First-principles data

At the PET-OMat-S (machine-learned potential) level, monoclinic Cu2Co2TiSnSe8 [C2/m, No. 12] shows an E_form of -0.43 eV/atom.

According to SevenNet-0 (machine-learned potential), monoclinic Hf10NiPd [C2/m, No. 12] (remark: doubtful: it relaxed to a cell whose proportions differ from the given one's by over 8%) has an E_form of -0.18 eV/atom.

According to PET-MAD-S 1.6 (machine-learned potential), V3Si2 [P4/mbm] has an E_form of -0.53 eV/atom.

At the PET-OMat-S (machine-learned potential) level, orthorhombic MoCu4Ni3 [Pmm2, No. 25] shows an E_form of 0.12 eV/atom.

At the MACE-MPA-0 (machine-learned potential) level, orthorhombic CaPdIn2 [Cmcm, No. 63] shows an E_form of -0.63 eV/atom.

According to optB86b-vdW, orthorhombic BeCdSi2P4 [Ama2, No. 40] (remark: doubtful: it includes the strain energy of another functional's geometry) has an E_form of -0.15 eV/atom.

According to r2SCAN, Ta2CrRu3 [R-3m] has an E_form of -0.10 eV/atom.

At the PBEsol level, monoclinic Ba5As2 [C2/c, No. 15] shows an E_form of -0.76 eV/atom.

At the SevenNet-0 (machine-learned potential) level, rhombohedral Cd2Zn2Se3Te [R3m, No. 160] shows an E_form of -0.60 eV/atom.

According to HSE06, trigonal Pt2PdSn6 [P-3m1, No. 164] (remark: doubtful: it includes the strain energy of another functional's geometry) has an E_form of -0.50 eV/atom.

At the rMS-RPBEl level, hexagonal MnNiSn [P63/mmc, No. 194] (remark: doubtful: it includes the strain energy of another functional's geometry) shows an E_form of -0.21 eV/atom.

At the PBEsol level, chalcopyrite CdSnAs2 shows an E_form of -0.09 eV/atom. When it is measured, the formation enthalpy is -60.7 kJ/mol.

At the vdW-DF-C09 level, ZrTi3S4Se4 [Cm] (remark: doubtful: it includes the strain energy of another functional's geometry) shows an E_form of -1.43 eV/atom.

At the PBEsol level, orthorhombic BaCaCdPAs [Cmc21, No. 36] shows an E_form of -0.99 eV/atom.

According to PBEsol, orthorhombic ZrNb2VN4 [Pmm2, No. 25] has an E_form of -1.36 eV/atom.

According to LDA, MnAl5 [P-62m] (remark: doubtful: it includes the strain energy of another functional's geometry) has an E_form of -0.13 eV/atom.

At the PBEsol level, trigonal Sc3AsS2 [P-3m1, No. 164] shows an E_form of -1.83 eV/atom.

At the SevenNet-l3i5 (machine-learned potential) level, hexagonal La3Ag2NiGa3 [P-62m, No. 189] shows an E_form of -0.48 eV/atom.

According to HSE06, UPb2TeO8 [P21/c] has an E_form of -1.87 eV/atom.

According to r2SCAN+rVV10, tetragonal MgPd5Ag4 [P4/mmm, No. 123] has an E_form of -0.20 eV/atom.

At the vdW-DF3-opt2 level, tetragonal BeCdSnPbAs4 [I-4, No. 82] (remark: doubtful: it includes the strain energy of another functional's geometry) shows an E_form of -0.07 eV/atom.

At the r2SCAN level, orthorhombic Sc8Ru6CoRh [Cmmm, No. 65] shows an E_form of -0.61 eV/atom.

According to PBEsol, hexagonal Sc6PtS2 [P-62m, No. 189] has an E_form of -1.08 eV/atom.

At the PBEsol level, NaLaSe2 [R-3m] shows an E_form of -1.72 eV/atom.